Al3In3NP5 (No. 156), Hg_In defect (next to 3 N and 1 P), 11.1% Hg doping; SCAN+rVV10; calculated widest band gap in the vicinity of the Fermi level: 0.473 eV; calculated gap between the highest occupied and lowest unoccupied levels: 0.000 eV